Simulation summary

Formula; System; Method; Remark; Ground-state IAO charge of Si [e]
SiO2-covered Si(001) (model #2); "Si atom (bonded to 3 O at 1.62 to 1.66 Å and 1 Si at 2.53 Å; 1.3 Å from the defect's centre; 2.2 Å into the amorphous SiO2 from the interface) at an O vacancy (charge 0; 2.5 Å into the amorphous SiO2 from the interface) in a stack"; HSE06; one small model of the interface; 1.39
SiO2 on the polar planes of SiC (4H polytype, model 4); "Si atom (bonded to 4 C at 1.83 to 1.90 Å; 1.8 Å from the defect's centre; 1.4 Å into the 4H-SiC from the interface at the C face (000-1) of 4H-SiC) at a C dangling bond (backed by three Si) (charge 0; spin moment 1 μB; 1.0 Å into the 4H-SiC from the interface at the C face (000-1) of 4H-SiC) in a stack"; HSE06; one small model of the interface; 1.06
HfO2 on SiO2/Si(110); "Si atom (bonded to 3 Si at 2.31 to 2.33 Å; 0.0 Å from the defect's centre; 0.6 Å into the Si from the Si/SiO2 interface at the channel's lower face) at a Si dangling bond (backed by three Si, a centre of the Pb family) (charge -1; 0.6 Å into the Si from the Si/SiO2 interface at the channel's lower face) in a stack"; HSE06; one small model of the interface; -0.36